Simulation summary

monoclinic HfO₂ in P2₁/c, #14, interstitial cobalt atom, total magnetization (μB): 1 for q = 0, 0 for q = -1 by hybrid DFT (HSE06) (remark: a lower electronic state was found; such values missed their lab check) -> relaxation energy (charge 0, from the geometry of charge -1) 0.95 eV, Huang Rhys factor (charge 0, from the geometry of charge -1) 28, effective phonon energy (charge 0, along the 0/-1 configuration coordinate) 27 meV, relaxation energy (charge -1, from the geometry of charge 0) 0.96 eV, Huang Rhys factor (charge -1, from the geometry of charge 0) 27, effective phonon energy (charge -1, along the 0/-1 configuration coordinate) 28 meV